Formula & System & Functional & Remark & ΔETS vs. neutral site + HF(g) [eV] \\
\hline
regular network Ga-O bond near the interface of a-InGaZnO4 with an a-HfO2 overlayer & 1.4 Å into the amorphous InGaZnO4 from interface 1, total charge 0, reaction: among the atoms of Ga-O + HF, a step that breaks Ga-O, In-O, In-O, In-O, In-F, In-O, In-O, Zn-O, Zn-O, O-Hf, O-Hf and Hf-O and forms Ga-F, Ga-O, Ga-O, Ga-O, In-O, In-O, In-O, In-O, Zn-O, O-Hf, Hf-O, Hf-O and Hf-H & HISS & one path at one site in one model; a more direct path may be much lower; may include a change elsewhere in the stack; not checked against measurements & 0.28 \\
regular network Al-O bond near the interface of a-InGaZnO4 with an a-Al2O3 overlayer & 0.3 Å into the amorphous InGaZnO4 from interface 1, total charge 0, reaction: among the atoms of Al-O + HF, a step that breaks In-O, In-O, In-O, In-O, In-O, O-Al and O-H and forms In-F, In-O, In-O, In-O, In-O, O-Al and O-H & HISS & one path at one site in one model; a more direct path may be much lower; may include a change elsewhere in the stack; not checked against measurements & 1.28 \\